According to LDA, orthorhombic BaSrPdAg [Amm2] has a near-Fermi-level density of states (DOS, window half-width ≈ 0.2 eV) of 0.509 states/eV per atom and an average Fermi velocity of 4.884 10⁵ m/s.
According to r²SCAN, orthorhombic CrReFeAl [Pmmm] has an average volume per atom of 12.4 Å³/atom.